Calculated properties

We ran DD-RSH-CAM+SOC on BiF3 (space group Cmcm) and found that its theoretical bandgap energy is 7.27 eV. When Ba2As (space group I4/mmm) (+3% biaxial strain in the (100) plane, other dimensions held) is calculated with LDA, the theoretical bandgap energy is 0.00 eV.